YCd2SbO6 in R3, No. 146 by r²SCAN+D3(BJ) (remark: without LO-TO splitting) => highest Γ-point phonon frequency 720 cm^-1
AgCuAl in P-3m1, No. 164 by EAM (force field) (remark: without LO-TO splitting) => highest Γ-point phonon frequency 263 cm^-1
Al3BN2As2 in P3m1, No. 156, using the Al3BN2P2 cell parameters by r²SCAN+SOC => theoretical band gap 0.00 eV
YFe2GeSi in I4mm by r2SCAN meta-GGA (remark: doubtful: it relaxed to a cell whose proportions differ from the given one's by over 8%) => E_form -0.54 eV atom⁻¹